Computed values

Task: estimate the HSE06 on r²SCAN+rVV10 geometries result for an isolated slab with 4 metal-atom layers built from bulk ferroelectric Pca21 ZrO2 in the (101) orientation (c-axis polarization, 37 Å² cell, 3 H2O added to each surface, 1 H⁺ relocated from the positively poled to the negatively poled surface) (remark: not checked against measurements; sensitive to the arrangement of H; the k-mesh can miss a band edge).
Answer: electron affinity of the P+ face measured from the bulk EC 0.77 eV and bulk-based EA of the negatively polarized surface 1.10 eV

Task: estimate the one-shot HSE06 on r²SCAN+rVV10 orbitals and geometries result for an isolated slab with 8 metal-atom layers built from bulk ferroelectric Pca21 HfO2 in the (110) orientation (polar axis along c, in-plane lattice parameters relaxed, areas refer to the as-cut cell, clean surfaces) (remark: not checked against measurements; the k-mesh can miss a band edge).
Answer: EA (bulk band edge, mean of both faces) 0.80 eV

Task: estimate the r²SCAN+rVV10 result for the 6-cation-layer brookite TiO2(100) slab in vacuum (Miller indices referred to a 9.2 × 5.4 × 5.1 Å cell, 1 NH3 adsorbed per 28 Å² surface cell on each side) (remark: not checked against measurements; sensitive to the arrangement of H; the k-mesh can miss a band edge).
Answer: EA (bulk band edge, mean of both faces) 3.41 eV

Q: What does HSE06 on r²SCAN+rVV10 geometries give for a free-standing Hf0.5Zr0.5O2 slab (parent phase: non-polar orthorhombic Pbcn, orientation: (110), cation layers: 3) (clean slab, Hf and Zr on alternating planes, indexed to a 5.0 × 5.7 × 5.2 Å bulk cell) (remark: not checked against measurements; the k-mesh can miss a band edge)?
A: The EA (bulk band edge, mean of both faces) is 1.33 eV.

Q: What does HSE06 on r²SCAN+rVV10 geometries give for the 5-cation-layer free-standing (110) slab of NaCl-type MgO (Fm-3m) (before adsorption) (remark: not checked against measurements; the k-mesh can miss a band edge)?
A: The EA (bulk band edge, mean of both faces) is 0.07 eV.

Q: What does one-shot HSE06 on r²SCAN+rVV10 orbitals and geometries give for a β-Ga2O3 film (C2/m phase, (100) orientation, free-standing, 6 cation layers) (Miller indices referred to a 12.2 × 3.0 × 5.8 Å cell, 2×1 surface cell, 1 NH3 adsorbed per 35 Å² cell on each surface) (remark: not checked against measurements; sensitive to the arrangement of H; the k-mesh can miss a band edge)?
A: The EA (bulk band edge, mean of both faces) is 1.42 eV.

Task: estimate the one-shot HSE06 on r²SCAN+rVV10 orbitals and geometries result for a free-standing (01-12) film of 3 cation layers cut from α (corundum, R-3c) Al2O3 (indexed on a 4.8 × 4.8 × 13.0 Å cell, bare) (remark: not checked against measurements; the k-mesh can miss a band edge).
Answer: EEA from the bulk CB edge on the high-vacuum-level side of the film 1.64 eV and electron affinity (EA) based on the bulk conduction band edge, on the side where the vacuum level is lower -0.23 eV

Task: estimate the one-shot HSE06 on r²SCAN+rVV10 orbitals and geometries result for a free-standing (100) film of 6 cation layers cut from rutile (P42/mnm) SnO2 (2×1 cell, with 2 HCl taken up on each face per 30 Å² cell) (remark: not checked against measurements; sensitive to the arrangement of H; a one-shot gap may be too wide; the k-mesh can miss a band edge).
Answer: EA (bulk band edge, mean of both faces) 6.34 eV